DFT results

## Ca<sub>3</sub>MoO<sub>6</sub> (space group C2/m)
DFT-PBEsol results
calculated smallest direct gap: 2.374 eV

## Hf2Rh2GaAl (space group P-6m2)
DFT (r2SCAN) results
energy of formation: -0.80 eV/atom

## ordered In<sub>0.5</sub>Al<sub>0.5</sub>As (space group P3m1)
DFT-PBEsol results
calculated smallest direct gap: 0.527 eV

## Mg2Sc6O (space group Fm-3m)
PET-OMat-S (machine-learned potential) results
volume: 21.0 Å³/atom